Simulation summary

Formula; Space group; Case; Theory; Remark; Formation energy [eV per atom]
GaAlPtNiZr8; P422; SL with (m, n) = (1, 1); r²SCAN; -; -0.5
TiZrSe2S2; Pm; SL with (m, n) = (1, 1); rev-vdW-DF2; -; -1.4
TiNbCoNiCu2; P3m1; 1 + 1 superlattice; rev-vdW-DF2; doubtful: it includes the strain energy of another functional's geometry; -0.1
SnIr2Ge; Pmma; SL with (m, n) = (1, 1); r²SCAN; -; -0.2
NiCoPdPt3Si3Ge3; Pm; SL with (m, n) = (1, 1); r²SCAN; -; -0.3
BaPdRuSi2; I-4m2; -; LDA; -; -0.7
HfZr3Ti3In; P3m1; 2 + 2 superlattice; r²SCAN; -; 0.0
TaNbWAl; P4mm; 3 + 3 superlattice; MS-B86bl; doubtful: it includes the strain energy of another functional's geometry; -0.1